hydroxylated wurtzite ZnO(0001) with a bridging OH density of 5.6 × 10¹⁴ cm⁻², surface Zn atom (bonded to 3 O, and to C of the adsorbate; 1.1 Å below the adsorbate-free surface's top heavy atom) beside intact adsorbed C2H4, θ = 0.92 nm⁻² | PBEsol ΔSCF on r2SCAN+rVV10 geometries (remark: the slab has an unscreened polarization field; the slab's own field lowers the top's lines by roughly 0.2 eV against the substrate's; a bond of the surface opens) | core-level Zn 2p3/2 binding-energy shift (relative to the substrate's own line): -0.32 eV
rutile TiO2 (space group No. 136), substitutional Au on the Ti site, spin moment 1 μB at q = 0, 0 μB at q = -1, metastable structure at q = 0 and -1 | r2SCAN + one-dimensional multiphonon theory with HSE06 coupling (remark: one charge is never the lowest (negative U); depends on the cell's size; a lower state was found; such values missed their lab check badly, and real capture can be far faster) | direct multiphonon capture cross-section at 300 K (electron capture at charge 0): 3.8e-17 cm²
H:Si(110) surface, reaction GeH3SiH3(g) + H* → GeH3* + SiH4(g) (exchange with a surface group; the molecule's Ge atom gives one of its own H atoms to the leaving group, and takes the surface's) at a surface Si atom, lateral cell size 1.25 nm² | HSE06-D3(BJ)//r2SCAN+rVV10 (remark: its k-points omit Γ, so the gap may be too wide) | calculated gap of the thin slab with its surface states (before the step): 2.51 eV | highest occupied level of the slab (before the step, relative to vacuum): -5.53 eV | lowest unoccupied level of the slab (before the step, relative to vacuum): -3.02 eV | calculated gap of the thin slab with its surface states (after the step, with any gaseous product gone): 2.49 eV | highest occupied level of the slab (after the step, with any gaseous product gone, relative to vacuum): -5.56 eV | lowest unoccupied level of the slab (after the step, with any gaseous product gone, relative to vacuum): -3.06 eV
amorphous HfO2 bearing 6.7 fluorine atoms per square nanometer, Mo atom (bonded to 6 C) of intact adsorbed Mo(CO)6, θ = 0.84 nm⁻² | PBEsol ΔSCF on r2SCAN+rVV10 geometries (remark: not checked against measurements; one small patch, and a learned potential made the glass; the surface is metastable, as it has a lower form; less sure for a transition metal in a compound) | core-level Mo 3d5/2 binding-energy shift (relative to Mo bonded to 6 C in gaseous hexacarbonylmolybdenum): -0.11 eV
Nb_Ru defect 0.7 Å below the Ru(10-10) surface | rev-vdW-DF2 (remark: this method missed its lab check on pure metals) | substitution energy (Nb taken from solid Nb, Ru returned to solid Ru): -1.06 eV | segregation energy (from the like site 4.6 Å deep, negative if this site is favored): -0.46 eV
O interstitial near the amorphous ZrO2/amorphous Al2O3 interface, distance to interface 1 = 5.5 Å, in a-Al2O3, local coordination 2 Al + 1 O at q = 0, 4 Al at q = -2 | TASK (remark: one site in one model; includes a wider rearrangement of the stack; not converged with the cell's size; the same calculation in HSE06 missed its lab check) | transition level above valence band of amorphous ZrO2 (0/-2): 0.92 eV
α-Al2O3 (space group R-3c), N on O's site next to Si on Al's site, charge +1, spin 1/2, about C1 symmetry, nucleus: Si with 5 O at 1.77 to 1.91 Å and 1 N at 1.80 Å, part of the defect, 1.8 Å from the atom with the most spin | DD-PBE0 on HSE06 geometries (remark: the isotropic part lacks core polarization) | isotropic ²⁹Si hyperfine coupling a: 35.6 MHz | axial ²⁹Si hyperfine coupling b (A∥ = a + 2b): -0.30 MHz
CH3CH2OH* → CH3CH2O* + H* on Rh(111) precovered with 1.3 hfac nm⁻², 1.57 nm² cell, hfac: hexafluoroacetylacetonate | rev-vdW-DF2 | O-H distance in the transition state (breaking bond): 1.57 Å | magnitude of the transition state's imaginary frequency (rigid slab): 708 cm-1 | net Bader charge on the adsorbate in the transition state: -0.16 e | zero-point correction to the forward barrier: -0.26 eV
HfZrO4 (space group No. 7), substitutional La on the Hf site complexed with the O vacancy, ordered phase of the alloy, minimum-energy defect configuration at each q | DD-r2SCAN (remark: not checked against measurements) | lowest principal value of the elastic dipole (positive if it expands the crystal) (charge -1, Fermi level at the valence band top): 10.5 eV | middle principal value of the elastic dipole (positive if it expands the crystal) (charge -1, Fermi level at the valence band top): 15.9 eV | highest principal value of the elastic dipole (positive if it expands the crystal) (charge -1, Fermi level at the valence band top): 18.5 eV
amorphous Ga-Zn oxide (Ga:Zn = 1:1), O atom (bonded to 1 Ga and 2 Zn; 3.49 Å from the defect) at an O vacancy (charge +2; the missing O was bonded to 2 Ga and 1 Zn; nearest metals Ga at 3.0 Å, Zn at 3.0 Å, Ga at 3.0 Å, Ga at 3.0 Å and Ga at 3.7 Å) | LAK on r2SCAN geometries (remark: such values missed their lab check; a learned potential made the glass; includes a lasting rearrangement of the glass) | quadrupole coupling C_Q of ¹⁷O: 5.11 MHz
4H-SiC, substitutional Cl on the C site complexed with H at an interstitial site, hexagonal C site, spin moment 0 μB in charge state 0 and 1 μB in charge state -1 | HSE06 (remark: a lower electronic state was found; the carrier changes its orbital on the way; depends on the cell's size; such barriers missed their lab check, and real ones can be far lower) | classical capture barrier from the configuration-coordinate curves (electron capture at charge 0): 0.09 eV | Marcus capture barrier (electron capture at charge 0): 0.08 eV
Si2H6* + Cl* → SiH3SiH2* + HCl* at the Si-terminated (111) facet of NiSi2 with 8.7 Cl per nm² already preadsorbed, lateral cell area: 1.15 nm² | harmonic transition-state theory on optB88-vdW//rev-vdW-DF2 (remark: the same calculation in rev-vdW-DF2 missed its lab check on clean surfaces' barriers; the surface itself rearranges; the layer rearranges into a higher form than its reference, and a lower one may exist; the barrier may be too high, as the path starts above the reactants' lowest state; a lower path, on which other bonds change too, may exist) | log10 of the forward rate constant in s⁻¹ (200 °C, per site at unit coverages): -17.5 | log10 of the forward rate constant in s⁻¹ (300 °C, per site at unit coverages): -12.6 | log10 of the forward rate constant in s⁻¹ (400 °C, per site at unit coverages): -9.1 | log10 of the backward rate constant in s⁻¹ (300 °C, per site at unit coverages): -6.7
HfO2:Ca,Mo (3.12 and 3.12 cat%, respectively) in the monoclinic P21/c phase, zero external stress, random alloy modelled by one Hf30CaMoO64 SQS | r2SCAN+rVV10 (remark: not checked against measurements) | Hill bulk modulus: 178 GPa | Hill shear modulus: 100 GPa
amorphous SiO2 with 4.1 × 10¹⁴ F atoms/cm², etch step (*O)2SiF2 + HF(g) + NH3(g) → (*O)SiF3 + *OH + NH3(g) (HF breaking the Si-O back bond, with NH3 as the proton's relay; once the site has reacted with 1 HF), 1.45 nm² slab cell, reaction at the Si with starting bonds of 1.56 and 1.57 Å to F and 1.60 and 1.60 Å to O, of which the 1.60 Å one is cleaved | transition-state theory on HSE06-D3(BJ)//r2SCAN+rVV10 (remark: r2SCAN+rVV10 missed its lab check on barriers; one patch of a glass that a learned potential made; one site of one small amorphous model; the products lie above the transition state; the surface is metastable, as it has a lower form) | log10 of the rate constant of crossing the barrier in s⁻¹ (from an intermediate, 25 °C): 10.3 | log10 of the rate constant of crossing the barrier in s⁻¹ (from an intermediate, 250 °C): 11.8
Mo3Al (space group Pm-3n) | r2SCAN | bulk modulus: 235 GPa
β-Ga2O3 (space group C2/m), Ca on Ga's site next to a vacancy of O, on the Ga site with 6 O neighbours at a mean 2.00 Å and the O site with 3 Ga neighbours at a mean 1.87 Å, net spin 1 μB at charge 0 and 0 μB at charge -1, in a metastable form at charge 0 | HISS (remark: one charge is never the lowest (negative U)) | mass-weighted displacement ΔQ between the charge states (0/-1): 3.85 amu^½ Å | largest displacement of an atom between the charge states (0/-1): 0.29 Å
bare NiSi(010), in the setting Pnma, whose b is the shortest axis, surface Ni atom (bonded to 4 Si, and to Cl of the adsorbate; 0.1 Å above the adsorbate-free surface's top heavy atom) beside intact adsorbed SiCl2, coverage 0.89 per nm² | r2SCAN on r2SCAN+rVV10 geometries (remark: the thin slab distorts; the surface is metastable, as it has a lower form; at best metastable, as a reacted form is lower) | Bader charge of Ni (ground state): -0.37 e | Bader charge of Ni (with the core hole, counting its charge): 0.01 e
short-circuited W(110)/Pca2_1-Hf0.5Zr0.5O2(001)/W(110) heterostructure, 8 cation planes thick, ordered alloy, bcc W strained to fit the film, abrupt single-domain model, polarization counted from cubic fluorite, with Nb in place of the metal of the electrode's first plane at its top interface, polarized toward the top interface, at the interface that the polarization points toward | r2SCAN+rVV10 (remark: not checked against measurements; the film reconstructed here) | distance from the film's outermost cations to the electrode's first plane: 2.67 Å | buckling of the electrode's first plane: 0.45 Å | Bader charge of the nearer half of the electrode: 2.09 e/nm² | mean Bader charge of the film's outermost O: -1.35 e | greatest height of the film's O beyond its outermost cations: 1.28 Å
polar orthorhombic HfO2 (space group 29) with cation-site Sr at 6.25% and compensating O vacancies on 3.12% of the O sublattice, (001) epitaxial film, biaxial strain of -2%, alloy modelled by one Hf30Sr2O62 SQS, spatially uniform switching via a tetragonal structure | HSE06 on r2SCAN+rVV10 geometries (remark: the tetragonal structure is distorted) | calculated band gap (at the transition state): 5.30 eV
amorphous phase of Y2O3, one Ar atom, at the bottleneck of one simulation cell, centered 1.69 Å from the nearest atom of the unperturbed glass, shortest guest–host contact Ar···O 2.68 Å | rev-vdW-DF2 on r2SCAN+rVV10 geometries (remark: not checked against measurements; a learned potential made the glass; bonds of the glass change; what the saddle joins is unconfirmed; a lower path may be missing; the top is approximate, as no saddle converged) | barrier to permeation (highest point of the easiest path through the glass, relative to the free gas): 3.90 eV | barrier to diffusion (highest point of the easiest path through the glass, relative to the lowest site): 3.26 eV
HCOOH(ads) → HCOO(ads) + H(ads) on acetylacetonate-covered Mo(321) (1.8 ligands/nm²), 1.67 nm² cell, acac: acetylacetonate | RPBE//rev-vdW-DF2 (remark: the layer has a lower arrangement that the search missed; any barrier to entering the layer is left out) | energy of the transition state relative to the gas-phase reactant: -0.06 eV
O-deficient site (V_O) with added Se close to the a-SiO2/a-InGaZnO4 interface, 1.3 angstroms inside the InGaZnO4 (amorphous) from interface 1 | HISS (remark: one site in one model; a metastable level in HSE06; includes a wider rearrangement of the stack; the same calculation in HSE06 missed its lab check) | transition level above valence band of amorphous InGaZnO4 (+3/+2): 1.72 eV | transition level above valence band of amorphous InGaZnO4 (+1/0): 2.27 eV
fluorinated m-ZrO2 (-111) surface with 18.0 F per nm², etch step HCl(g) → Cl (on 1 Zr) + H (on 1 O), with the surface's Zr-F, Zr-F and Zr-F formed, and F-Zr, Zr-F and Zr-F parted (HCl splitting its H-Cl bond, starting over Zr and O), 1.33 nm² slab model | r2SCAN+rVV10 (remark: the saddle covers only a later part of the step; the surface is metastable, as it has a lower form; charges from the smooth valence density) | Bader charge of the reacting O atom at the transition state: -1.31 e | Bader charge of the reacting Zr atom at the transition state: 2.77 e | Bader charge of the reacting Cl atom at the transition state: -0.53 e | Bader charge of the reacting H atom at the transition state: 0.55 e
O-terminated TiN(111) (1 ML of O on the sites of the next N layer, with H on one third of the O atoms), N atom (in C11H24HfN3, which has no bond to the surface; bonded to 2 C and Hf; one of 2 alike) of reacted HfCp(NMe2)3 (turned into C11H24HfN3 (with H from the slab, with no bond to the surface)), θ = 0.62 nm⁻² | r2SCAN ΔSCF on r2SCAN+rVV10 geometries (remark: its lab check passed, but had no case like this; an idealized termination; other products may be lower; the hole is probably overscreened in this small cell; a charge-transfer final state, so the main line may lie higher) | core-level N 1s binding energy (from the Fermi level, calibrated to one measured line): 399.72 eV | core-level N 1s binding-energy shift (relative to the substrate's own line): 2.50 eV | final-state (screening) part of the N 1s shift (relative to the substrate's own line): 1.56 eV